We ran HSE06 on the (001) surface of NaFeGe2O6 (C2/c) (10.5 Å film) (remark: not the ground state) and found that its maximum atom-resolved spin moment is 4.097 μ_B.